Simulation summary

LiInSnO4 in Pmc21, orthorhombic by GGA-PBE -> average electron effective mass 0.27 m_0
ordered HfS0.25Se1.75 in Cm, monoclinic, ε_biax = +2.4% in the (100) plane, all other strains zero by rev-vdW-DF2 (remark: doubtful) -> average electron effective mass 0.55 m_0
PbAl2ZrO6 in I-42m, tetragonal by GGA-PBEsol -> average electron effective mass 0.93 m_0
ordered Sn1.5Ge0.5SiN4 in Pm, monoclinic by r²SCAN -> average electron effective mass 0.26 m_0
Mn2SeTe in C222 by LDA -> average electron effective mass 1.21 m_0
ordered Ge0.5Si0.5C in P-4m2, tetragonal by PBE+D3 -> average electron effective mass 0.29 m_0
Al4Ge in R-3m, rhombohedral by LDA (remark: doubtful) -> average electron effective mass 0.22 m_0
Mg3Al2N4 in C2/c, monoclinic, ε_biax = +3% in the (100) plane, all other strains zero by LDA -> average electron effective mass 0.24 m_0
TiSiC2 in P63mc by GGA-PBEsol -> average electron effective mass 0.68 m_0
ordered Mg0.2Cd0.4Zn0.4S in R3m, rhombohedral by GGA-PBE -> average electron effective mass 0.16 m_0
hexagonal InGaO3 in P63/mmc, -2% biaxial strain in the (0001) plane by rev-vdW-DF2 -> average electron effective mass 0.20 m_0
cubic BaSnO3, -1% axial strain in the [001] direction by PBE+SOC -> average electron effective mass 0.13 m_0 [measured: BaSnO3 (cubic perovskite, Pm-3m): electron mass 0.36 m_e (film, 7.6e+20 carriers per cm³, degenerate n-type)]
InAl2Sb3 in Cm by GGA-PBE -> average electron effective mass 0.15 m_0
cubic perovskite AlLaO3, +3% axial strain in the [110] direction by r2SCAN+D3(BJ)-ATM+SOC -> average electron effective mass 0.54 m_0
ordered Se1.5S5.5As in P-1, triclinic, -0.8% axial strain in the [001] direction by PBE+D3(BJ) (remark: doubtful) -> average electron effective mass 0.52 m_0
LiH2N in P42/ncm, tetragonal by PBE+D3(BJ) -> average electron effective mass 0.53 m_0
LiSbO3 in R-3, rhombohedral, with the lattice vectors of LiBiO3 by optB86b-vdW -> average electron effective mass 0.40 m_0
ordered Hf0.25Zr0.75O2 in P1, triclinic by GGA-PBE -> average electron effective mass 1.61 m_0
β-LiAlH4 by GGA-PBE -> average electron effective mass 0.48 m_0
ordered Sc0.625Al0.125In0.25N in P2, monoclinic, biaxial ε∥ = -2.25%, (001) plane by GGA-PBEsol (remark: doubtful) -> average electron effective mass 0.44 m_0
ordered CuIn0.5Al0.5Se2 in P-3m1, trigonal by GLLB-SC -> average electron effective mass 0.15 m_0
CuGaW2O8 in C2/c, +2% biaxial strain in the (100) plane, other dimensions held by r²SCAN (remark: doubtful) -> average electron effective mass 1.94 m_0
alpha-PbO by LDA -> average electron effective mass 0.29 m_0
InGa3Al2N6 in Cm, monoclinic, biaxial ε∥ = -0.5%, (001) plane by GGA-PBE -> average electron effective mass 0.19 m_0